Al3CoSc3Ge2 (P-62m) by DFT-PBEsol -> bulk resistivity at room temperature 31.3 micro-ohm cm